Calculated properties

Within DD-PBE0 on HSE06 geometries, the (Sb(Si)–V(Si)) defect complex in diamond cubic Si in Fd-3m, cubic (charge 0, spin 1/2, about Cs symmetry, nucleus: Si with 4 Si at 2.34 to 2.38 Å, 5.92 Å from the atom with the most spin, mean of 2 alike) (remark: the ground state is unsure) is found to have a net spin on the atom (in its Voronoi cell) of 0.019 electrons.